Simulation summary

crystal, space group, case, theory, remark, result
TaMo7, Cmmm, -, EAM (force field), without LO-TO splitting, ω_max(Γ) 277 cm-1
KHSe, R3m, -, DFT-HSE06, without LO-TO splitting, ω_max(Γ) 2388 cm-1
AgGaSn2, P4/mmm, -, DFT-HSE06, -, DOS within ~0.2 eV of E_F 0.296 states/eV per atom
SnFe3Ge2, P6/mmm, -, SevenNet-l3i5 (machine-learned potential), -, lowest zone-center optical phonon frequency (negative if imaginary) 47.14 cm-1
Ca3Sn2PbTe6, C2/m, -0.5% biaxial strain in the (001) plane, DFT-r2SCAN, without LO-TO splitting, ω_max(Γ) 167 cm-1
Ga2AlBN4, P-42m, -, DFT (LDA), -, lowest zone-center optical phonon frequency (negative if imaginary) 205.0 cm-1
TaP, I41md, -2.4% uniaxial strain along [001], DFT-r2SCAN, -, mean atomic volume 15.6 Å³/atom
HgAlSbTe, R3m, -, PBEsol+D3, doubtful: it includes the strain energy of another functional's geometry, formation enthalpy -0.12 eV/atom
SnGeSi2O8, Cmm2, -, DFT-HSE06, -, calculated bandgap energy 4.39 eV
Pd2Au, I4/mmm, -, MS1, -, DOS within ~0.2 eV of E_F 1.242 states/eV per atom; Fermi-surface average of v_F 3.259 10⁵ m/s
NbMoSSe3, P3m1, -, r2SCAN+D3(BJ), -, mean atomic volume 20.6 Å³/atom
Ag2TiInO4, C2/m, at the lattice parameters of Ag2CrInO4, DFT-PBEsol, -, calculated bandgap energy 0.00 eV